Simulation summary

1. α-cristobalite SiO2(101) with 4.9 single silanols per nm², band of the antisymmetric Hf-O stretch of OH bonded to Hf (one mode per cell) at the reacting site before the step Hf-O-H* + Hf(NMe2)4 → Hf-O-Hf(NMe2)3* + HNMe2 (earlier: HfCl4 binds at O-H and loses Cl as HCl, then H2O replaces the grafted group's Cl with OH, releasing HCl (three times)), 1.6 nm² cell: rev-vdW-DF2 d$_{avg}$ of the bonds involved in the stretching mode 2.038 Å
2. diffusion of the pair of substitutional Ge and a vacancy on Si sites along the (211) twin boundary in C11b WSi2: PBEsol (remark: not checked against measurements) ΔE$_{m}$ ([1$\bar{2}$0]) 1.82 eV, ΔE$_{m}$ ([21$\bar{5}$]) 1.82 eV, minimum migration barrier over directions, relative to the bulk value 1.00 eV
3. elementary step AlH(acac)(ads) → AlH(ads) + acac(ads) on Ni$_{2}$Al$_{3}$(10$\bar{1}$1) with Al termination, acac: acetylacetonate: r²SCAN+rVV10//rev-vdW-DF2 (remark: this method puts whole depositions too far uphill) surface reaction energy ΔE, each adsorbate in its own cell 0.10 eV
4. CH$_{2}$-bridged OSG (SiCOH) with CH$_{2}$ at 25% of the bridging sites (modeled as Si$_{32}$C$_{16}$O$_{48}$H$_{32}$), reaction Si-C + H2S → Si-SH + H-C of one molecule with one Si-C bond, one representative 1.86 Å Si–C bond, first shell of attacked Si: 2 O + 2 C, of leaving C: 2 H + 2 Si at 107°, 110° and 115° from the bond, values at the reaction saddle point: r²SCAN+rVV10 (remark: the glass is a bond-switching model) wavenumber of the imaginary mode with the remaining glass immobilised 470 cm⁻¹, distance between the attacked Si and the leaving C 2.36 Å, r(Si_attacked–S_molecule) 2.84 Å, S(molecule)–H(transferred) distance 1.92 Å, leaving C–transferred H separation 1.21 Å
5. InF$_{3}$ (01$\bar{1}$2), reaction In* + 3 F* + Hdmae(g) → In vacancy + InF2(dmae)(g) + HF(g) (dmae = 2-dimethylaminoethoxide) at a top In atom (originally bonded to 6 F), surface unit cell of 1.17 nm²: r²SCAN+rVV10 (remark: this method missed its lab check on which materials etch) ΔE$_{rxn}$ per atom removed (overall reaction) 4.17 eV
6. wurtzite AlN (space group P63mc), C on N's site next to Ca on Al's site, charge -1, spin 1/2, about C3v symmetry, nucleus: C with 3 Al at 1.92 Å and 1 Ca at 2.25 Å, part of the defect and with the most spin: HSE06 principal ¹³C hyperfine coupling constant of smallest magnitude -21.4 MHz, intermediate-magnitude principal value of the ¹³C hyperfine tensor -21.4 MHz, principal ¹³C hyperfine coupling constant of largest magnitude 167 MHz, core contribution to A$_{iso}$(¹³C) -70.9 MHz
7. gaseous Sb(vinyl)2, name: divinylantimony: G0W0@ωB97X-D3(BJ)//ωB97X-D3(BJ) (remark: not checked against measurements) binding energy of occupied level 7, counted from the highest, with levels of like energy grouped 10.9 eV, binding energy of occupied level 8, counted from the highest, with levels of like energy grouped 11.1 eV, binding energy of occupied level 9, counted from the highest, with levels of like energy grouped 13.9 eV, binding energy of occupied level 10, counted from the highest, with levels of like energy grouped 13.9 eV, binding energy of occupied level 11, counted from the highest, with levels of like energy grouped 15.3 eV, binding energy of occupied level 12, counted from the highest, with levels of like energy grouped 15.8 eV
8. Zn-site-doped InGaZnO$_{4}$ (R3m, Hf/(Hf + Zn) = 4 at.%, N_Hf = 4.9×10²⁰ cm⁻³), crystal with separate Ga and Zn layers, neutral dopants in a periodic supercell, undoped r2SCAN lattice parameters, without SOC: r2SCAN (remark: not checked against measurements) calculated forbidden energy gap of the dopant-free host 1.749 eV
9. Ti-O cleavage reaction in the wet etch of Ti silicate by aqueous HF$_{2}$⁻ (model cluster TiF$_{3}$-OSi(OH)$_{3}$), 3 extra explicit H2O, [etchant] = 1 M, incoming ligand coordinates to the metal first: PBE0-D3(BJ)/SMD//B3LYP-D4 (remark: this method missed its lab check; in ωB97M-V/SMD it lies below a neighboring minimum, so is no barrier from that side; includes the metal's uptake of water; the metal may hold too few waters; forms with a further bridge, which can be much lower, were left out) relative Gibbs energy of the third transition state (hydrogen transfer, 25 °C, separated reactants = 0) -75.9 kJ mol⁻¹
10. amorphous InGaZnO4 with 6.9 OH per nm², band of the symmetric C-H stretch of CH3 bonded to Sn (2 modes per cell) at the reacting site after the step O-SnMe3* + H2O → O-SnMe2(OH)* + CH4 (earlier: SnMe4 binds at O-H and loses Me as CH4), 1.2 nm² cell: PBEsol (remark: not checked against measurements; one small patch, and a learned potential made the glass; another conformer than in r2SCAN+rVV10; the product may have lower forms) absolute IR intensity A per cell (E-field perpendicular to the surface) 3.4 km/mol
11. InSb (110) surface, otherwise clean, reaction H2(g) + Cl* → H* + HCl(g) (exchange with a surface group; the molecule's H atom bonds to the surface group's Cl atom, and the rest of the molecule stays on the surface) at a surface In atom, with an H-terminated Sb neighbour, 1.80 nm² supercell: RPBE//r²SCAN+rVV10 (remark: not checked against measurements) surface reaction barrier from the adsorbed reactant, E$_{act}$ 1.07 eV, transition-state energy relative to the separated reactants 1.09 eV, reverse activation energy from the adsorbed products 0.08 eV, overall energy barrier including desorption (largest rise from any state to a later one) 1.09 eV
12. near-interface La_Si in the SiO$_{2}$/Si$_{3}$N$_{4}$ system, 1.8 Å into the amorphous SiO2 from interface 2, at a site bonded to 1 N + 3 O, Fermi level at the VBM of amorphous Si3N4, against double hcp La and Si: r2SCAN (remark: one site in one model; not checked against measurements) formation energy for a defect charge of -1 0.90 eV
13. W(110)-(2×1) with 0.5 ML of O in threefold hollow sites, Si atom (in C3H9Si; bonded to 3 C, and to O of the surface) of reacted SiMe3Cl (split into C3H9Si (on O) and Cl (on W)), adsorbed at an areal density of 0.88/nm²: r²SCAN on r²SCAN+rVV10 geometries (remark: other products may be lower) net Bader charge of the silicon atom in the ground state 2.88 e, Bader charge of Si with the core hole (hole charge included) 2.14 e, screening electrons gained by the adsorbate with the core hole (Bader count, which overstates charge transfer) 0.43
14. monoclinic HfO$_{2}$(010) slab contacted on both sides by TiN(001), with a surplus of 3.7 O atoms nm⁻², O atom (bonded to 1 Ti at 1.87 Å and 2 Hf at 2.07 to 2.27 Å; 2.0 Å from the defect's centre; 2.1 Å into the monoclinic HfO2(010) from the electrode's outer plane) at a Ti vacancy (in the electrode's outer plane) in a stack: PBEsol ΔSCF on r²SCAN geometries (remark: atoms' shifts narrowly missed their lab check; one small model of the interface; includes a wider rearrangement of the stack; atoms move off their sites) O 1s chemical shift relative to the same atom in the absence of the defect 0.44 eV, contribution of initial-state effects to the oxygen 1s XPS shift compared with the same atom without the defect 0.35 eV, final-state contribution to the O 1s core-level shift relative to the same atom without the defect 0.09 eV
15. a-InGaZnO (In:Ga:Zn = 1:1:4), Zn atom (neighbours O at 1.84, 1.85 and 1.96 Å; nearest metal Zn at 2.77 Å; 3.69 Å from the defect) at an O vacancy (charge +2; the missing O was bonded to 1 Ga and 3 Zn; nearest metals Ga at 1.8 Å, Zn at 2.0 Å, Zn at 2.3 Å, Zn at 2.5 Å and Ga at 2.9 Å): LAK on r²SCAN geometries (remark: such values missed their lab check; a learned potential made the glass) ⁶⁷Zn C_Q 55.9 MHz, asymmetry parameter η of the electric field gradient tensor 0.49
16. dissociation of adsorbed CH$_{3}$CH(CH$_{3}$)OH into CH$_{3}$CH(CH$_{3}$)O* and H* on Ru(0001) bearing 1.3 hexafluoroacetylacetonate per nm², 1.59 nm² cell, hfac: hexafluoroacetylacetonate: rev-vdW-DF2 (remark: the barrier may be too high, as the path starts above the reactants' lowest state) oxygen-hydrogen distance in the activated complex (bond being broken) 1.43 Å, magnitude of the TS imaginary frequency with the slab atoms held fixed 1169 cm⁻¹, Bader charge on the adsorbate in the transition state (net) -0.22 e, ΔZPE‡ (forward) -0.28 eV
17. MoSi$_{2}$ (space group I4/mmm, no. 139), cleavage through a sheet of Ir on Mo sites in the (001) plane, C11b structure, Ir sheet of 2.44 nm⁻² or 1 per 4 primitive surface cells, uncharged cell, fracture plane between atomic layers spaced 1.33 Å, Si outermost on each face: r2SCAN decohesion energy without relaxation at a separation of 2.2 Å beyond the equilibrium interplanar spacing 4.198 J/m^2, rigid separation energy in the large-separation limit 4.530 J/m^2
18. vapor-phase conversion of BBr$_{3}$ and Al(CH$_{3}$)$_{2}$Cl into BBr$_{2}$Cl and Al(CH$_{3}$)$_{2}$Br by exchange of ligands: transition-state theory with Eckart tunneling on PBE0-D3(BJ)//ωB97X-D3(BJ) (remark: not checked against measurements; overstated, as the saddle lies below the reactants) log10 of the bimolecular rate constant in cm³/(molecule·s) at 100 °C (high-pressure limit) -12.1, log10 of the bimolecular rate constant in cm³/(molecule·s) at 200 °C (high-pressure limit) -12.7, log10 of the bimolecular rate constant in cm³/(molecule·s) at 300 °C (high-pressure limit) -13.1, log10 of the bimolecular rate constant in cm³/(molecule·s) at 400 °C (high-pressure limit) -13.4
19. Si (space group Fd-3m), Mn on Si's site at the 90° Shockley partial, Burgers vector 1/6⟨112⟩, line along ⟨110⟩, glide plane (111), core structure: glide set, with the double-period reconstruction, one defect per 15.4 Å of line: r2SCAN (remark: this method missed its lab check) defect–dislocation interaction energy at E$_{F}$ = E$_{g}$/2 above the VBM, attraction counted as positive, charge -1 at the core and 0 in bulk 1.05 eV, E$_{b}$ to the dislocation (q = 0, E$_{b}$ > 0 attractive) 0.97 eV, E$_{b}$ to the dislocation (q = -1, E$_{b}$ > 0 attractive) 1.17 eV
20. AlNi(210) (space group Pm$\bar{3}$m, no. 221), Ni termination, Ni site 2.43 Å deeper than the outermost atom, 15.4 Å slab with Al-terminated back face, cleaved at a 0.64 Å interplanar gap, geometry optimized with 1×1 periodicity: r2SCAN (remark: r2SCAN probably overstates the clean faces' magnetism) out-of-plane displacement Δz from the bulk site (positive outward) -0.03 Å, in-plane shift Δr$_{∥}$ from the bulk lattice site 0.01 Å, Bader effective charge Q -1.63 e, shortest nickel-aluminum distance 2.451 Å
21. HCOOH* → CHOH* + O* on Rh(111) precovered with 3.0 PF$_{3}$/nm², 1.01 nm² surface supercell: harmonic transition-state theory on optB88-vdW//rev-vdW-DF2 (remark: the same calculation in rev-vdW-DF2 missed its lab check on clean surfaces' barriers; the barrier may be too high, as the path starts above the reactants' lowest state; any barrier to entering the layer is left out) log10 of the reactive sticking coefficient at 300 °C, neglecting site blocking by the layer -6.0
22. zinc-blende GeSi, Au in an interstitial position ($\mathrm{Au_{i}}$), single-mode RTA at T = 300 K, ordered approximant, net defect charge +1 e, 1×10²⁶ defects/m³, e-ph scattering omitted: HSE06 (partly with r²SCAN force constants) + T-matrix and Boltzmann transport (remark: the same calculation in r2SCAN missed its lab check on dopants that give free carriers; may not be converged in the phonon mesh; the real, disordered material conducts heat much less well; rough, as an atom is too loosely held to be harmonic) phonon frequency at 50% cumulative lattice thermal conductivity 1.6 THz, Λ$_{ph}$ at 50% cumulative κ$_{ph}$ 140 nm
23. the intermediate in the aqueous oxidation of the Si-Si bond of SiH(OH)-SiH2 in the ring SiH(OH)(SiH2)3 (a cluster model of amorphous silicon) by H2O2, 3 further explicit waters, etchant at 1 mol/L, multistep oxidation; at this point: adduct: B3LYP-D4/C-PCM Si–Si(leaving group) distance 2.392 Å
24. α-GaN, substitutional Li on the Ga site paired with substitutional O on the N site ($\mathrm{Li_{Ga}}$–$\mathrm{O_{N}}$), spin state with total moment 1 μB for defect charge 0 and 0 μB for defect charge -1: DD-r²SCAN (remark: such barriers missed their lab check, and real ones can be far lower) classical barrier to electron trapping by the defect in charge state 0, from configuration-coordinate curves 0.98 eV